DFT results

r²SCAN gives ScCo on InGaAs2(001) an interfacial energy σ of -0.14 J m⁻².